| compound | system | theory | remark | infrared intensity (per cell, field normal to the surface) [km/mol] |
|---|---|---|---|---|
| α-cristobalite SiO2(101) with 4.9 single silanols per nm² | band of the O-H stretch of OH bonded to Hf (the 3rd highest in wavenumber of 3 such; one mode per cell) at the reacting site before the step Hf-O-H* + Ti(OMe)4 → Hf-O-Ti(OMe)3* + MeOH (earlier: HfCl4 binds at O-H and loses Cl as HCl, then H2O replaces the grafted group's Cl with OH, releasing HCl (three times)), 1.6 nm² cell | rev-vdW-DF2 | not checked against measurements | 19 |